Calculated properties

Crystal  Space group  Functional  Volume [Å³/atom]
PdPtAl2  P4/mmm  r2SCAN+rVV10  14
La₄AsN₃  Pmmn, no. 59  DFT (r2SCAN)  23
Ca₂MnMoO₆  P2₁/c, no. 14  r2SCAN+U  12
CsSr₂LaRu₈As₈  P4/mmm, no. 123  DFT (r2SCAN)  21
N-apatite (Gd₅Si₃O₁₂N)  -  DFT (r2SCAN)  13
Pd₆AsS  P2₁/m, no. 11  hybrid DFT (HSE06)  15
Mg2HfPd2  I4/mmm  DFT (r2SCAN)  18
YPd₂Ga  Pnma, no. 62  DFT (r2SCAN)  18
MgCdZn₂Te₄  I4̄2m, no. 121  HSEsol  31
PrFeB₄  I4/mmm, no. 139  DFT (r2SCAN)  11
CsHf₄O₇N  C2/c, no. 15  DFT (PBEsol)  17
Cu2CdO4  I41/a  DFT (r2SCAN)  11
Mg₁₁Ga₁₈S₃₆  P1, no. 1  hybrid DFT (HSE06)  24
Nd₃SmPa₄O₁₆  P4̄m2, no. 115  DFT (r2SCAN)  14
Ba₆Ca₂Bi₃AsSe₂  C2, no. 5  DFT (r2SCAN)  38
YPaAs2  P4/nmm  DFT (r2SCAN)  24
Zn4In3GaAs4Te4  P1  r2SCAN+rVV10  27
Mg4CdS5  I-4  r2SCAN+rVV10  23
Ta₇Tl₂C₆  P3̄m1, no. 164  DFT (r2SCAN)  13
Ba₂BiGaO₆  Fm3̄m, no. 225  r2SCAN+rVV10  14
K₆Ta₃Ni₃Zn₄As₁₀  P4̄m2, no. 115  r2SCAN+rVV10  22
HfTi₂AlC₂  P6₃/mmc, no. 194  DFT (r2SCAN)  14
RhZnAl₂  P6₃mc, no. 186  DFT (r2SCAN)  15
MgCdTe2  I-42d  DFT (r2SCAN)  34